crystal; system; functional; remark; core-level Ru 3d5/2 binding energy (from the Fermi level, calibrated to one measured line) [eV]; core-level Ru 3d5/2 binding-energy shift (relative to the substrate's own line) [eV]
uncovered (0001) face of ruthenium; "surface Ru atom (bonded to 9 Ru, and to C and Al of the adsorbate; 0.1 Å above the adsorbate-free surface's top heavy atom; one of 2 alike) beside intact adsorbed AlEt3, surface coverage 0.99 nm⁻²"; RPBE ΔSCF on r2SCAN+rVV10 geometries; "its lab check passed, but had no case like this; partly dissociated, with a bond stretched by over 18%"; 279.75; -0.25